Computed values

Task: estimate the PBEsol + SOC result for Ca2Ir2Cu (Immm).
Answer: resistivity temperature coefficient α at 300 K 0.35 % per K, resistivity ρ at T = 77 K 2.7 μΩ cm, electrical resistivity ρ at 300 K of a 8 nm wire oriented along the most favourable of the three axes 9.5 μΩ cm, current-weighted MFP at 300 K 12 nm, Drude momentum relaxation time at 300 K 20 fs and electronic thermal conductivity from the Wiedemann–Franz law at 300 K 51 W/(m K)

Task: estimate the DFT-r2SCAN result for Zr2NiP2 (P63/mmc).
Answer: resistivity temperature coefficient α at 300 K 0.38 % per K, resistivity ρ at T = 77 K 4.0 μΩ cm, electrical resistivity ρ at 300 K of a 8 nm wire oriented along the most favourable of the three axes 77 μΩ cm, current-weighted MFP at 300 K 16 nm, Drude momentum relaxation time at 300 K 28 fs and electronic thermal conductivity from the Wiedemann–Franz law at 300 K 23 W/(m K)